First-principles data

Calculations on the gas-phase dissociative ionization e⁻ + C2H5I → CH2I⁺ + CH3 + 2 e⁻ (parent molecule: iodoethane) with ωB97M-V//ωB97X-D3(BJ) yield a thermochemical threshold energy at 0 K of 12.18 eV.
With r²SCAN with semicore states, we obtain for an O atom (bonded to 2 In and 2 Zn at 2.06 to 2.31 Å) in InGaZnO₄ in the amorphous state (melt-quench model no. 8, without defects) (remark: such values missed their lab check; a learned potential made the glass) a quadrupole coupling C_Q of ¹⁷O of 3.76 MHz.